Computed values

According to Meep, on r2SCAN+rVV10 with the gap of HSE06, gamma-Li3PS4 has an extinction ratio of the wire grid at 193 nm of 37.3 dB and a pass-axis transmittance of the wire grid at 193 nm of 24 %.